Computed values

When the Hf–O complex (Hf$_\text{Si}$–O$_\text{i}$) in alpha-quartz silicon(IV) oxide (space group P3$_2$21) (+2 charge state, S = 1, near-C1 symmetry) is calculated with DFT-HSE06 (remark: such values missed their lab check; not corrected for spin contamination), the D$_{SS}$ is 59481 MHz and the absolute value of the rhombic ZFS parameter E (spin-spin part) is 245 MHz.